First-principles data

Formula	Space group	Method	Calculated band gap [eV]
Sn2BeCd3Se6	P3m1	B3LYP	1.29